reaction Ru(CH2CHCHCH2)(PhEt)* → Ru(cyclo[C(CHCH3)CHCHCHCHCH])(CH2CHCHCH2)* + H* on Ru(0001) precovered with 7.5 O per nm², 1.59 nm² cell, PhEt: ethylbenzene; rev-vdW-DF2 (remark: this method missed its lab check on clean surfaces' barriers); transition-state level on the energy profile, with the gas-phase reactant as zero -2.10 eV; transition-state destabilisation relative to the clean surface, both energies referenced to the gas (positive = less stable) 0.83 eV
reaction Ir(EtCp)(cod)* → Ir(EtCp)* + cod* on Ir(111) precovered with 0.6 (EtCp) per nm², 1.61 nm² cell, cod: 1,5-cyclooctadiene; RPBE//rev-vdW-DF2 (remark: a lower path, on which other bonds change too, may exist; DFT didn't follow the whole path); transition-state level on the energy profile, with the gas-phase reactant as zero 2.47 eV